r2SCAN+U run on Fe4B6O13 (I-42m) finished: shear modulus = 76 GPa, Young's modulus = 202 GPa
r2SCAN+D4 run on PtBiSb (P3m1) finished: shear modulus = 14 GPa, Young's modulus = 37 GPa
DFT-r2SCAN run on Ca2MoO5 (calcium molybdenum oxide) (C2) finished: shear modulus = 31 GPa, Young's modulus = 82 GPa
r2SCAN+rVV10 run on LiNdCl4 (lithium neodymium chloride) (I41/a) finished: shear modulus = 12 GPa, Young's modulus = 33 GPa
r2SCAN+D4 run on arsenenic acid (C2/c) finished: shear modulus = 41 GPa, Young's modulus = 105 GPa
DFT-r2SCAN run on Ge1 Sc1 Te3 (P-31m) finished: shear modulus = 12 GPa, Young's modulus = 30 GPa
DFT-r2SCAN run on ZrNi (Pnma) finished: shear modulus = 33 GPa, Young's modulus = 92 GPa
r2SCAN+rVV10 run on In1 S1 Se1 (P21/c) finished: shear modulus = 18 GPa, Young's modulus = 47 GPa
DFT-r2SCAN run on K2MgS2 (potassium magnesium sulfide) (Ibam) finished: shear modulus = 12 GPa, Young's modulus = 31 GPa
DFT-r2SCAN run on magnesium tetraboride (Pnma) finished: shear modulus = 120 GPa, Young's modulus = 289 GPa
DFT-r2SCAN run on strontium yttrium niobate (P21/c) finished: shear modulus = 78 GPa, Young's modulus = 198 GPa
DFT-r2SCAN run on TiNiRh2 intermetallic (P4/mmm) finished: shear modulus = 119 GPa, Young's modulus = 305 GPa
DFT-r2SCAN run on Sc4Zr8N15 (scandium zirconium nitride) (C2/m) finished: shear modulus = 108 GPa, Young's modulus = 273 GPa
r2SCAN+rVV10 run on Zn(N3)2 (P21/c) finished: shear modulus = 12 GPa, Young's modulus = 33 GPa
r2SCAN+U run on Na2Ti3Cl8 (R-3m) finished: shear modulus = 10 GPa, Young's modulus = 26 GPa
DFT-r2SCAN run on Mn2CoNi (Fm-3m) finished: shear modulus = 109 GPa, Young's modulus = 274 GPa
r2SCAN+rVV10 run on Hf2 O5 Se1 Zr1 (P21/c) finished: shear modulus = 89 GPa, Young's modulus = 227 GPa
r2SCAN+rVV10 run on La16CoTe15 (lanthanum cobalt telluride) (Im-3m) finished: shear modulus = 28 GPa, Young's modulus = 71 GPa
r2SCAN+U+rVV10 run on VO2F (P21/c) finished: shear modulus = 52 GPa, Young's modulus = 114 GPa
DFT-r2SCAN run on HfZrFe4Si2 (hafnium zirconium iron silicide) (P4/mmm) finished: shear modulus = 132 GPa, Young's modulus = 330 GPa
DFT-r2SCAN run on NiAu3Al8 intermetallic (Pm-3m) finished: shear modulus = 49 GPa, Young's modulus = 128 GPa
DFT-r2SCAN run on S9 Sc8 Si2 Th1 (C2/m) finished: shear modulus = 47 GPa, Young's modulus = 117 GPa
r2SCAN+rVV10 run on Al7 As6 Li1 Se2 (Pmc21) finished: shear modulus = 33 GPa, Young's modulus = 85 GPa
DFT-r2SCAN run on Ca3Pd15Ag2 (Cmmm) finished: shear modulus = 38 GPa, Young's modulus = 104 GPa